At the vdW-DF2 level, Ir4KO8 in #87 (+2% axial strain in the [001] direction) (remark: doubtful: the average over energy may be far from the value at the Fermi level itself, and can even change the other way) shows a density of electronic states g(E) within roughly 0.4 eV on either side of the Fermi level of 0.550 states/eV per atom. According to GFN1-xTB (tight binding), GeSi3C3Sn in #156 (at 3 GPa) has a density of electronic states g(E) within roughly 0.4 eV on either side of the Fermi level of 0.122 states/eV per atom.